C17H10ClN3O2 in P-1 by r²SCAN+rVV10 -> calculated E_g (direct) 2.40 eV
CrF3 in R-3 by r²SCAN+U+rVV10 -> calculated E_g (direct) 3.63 eV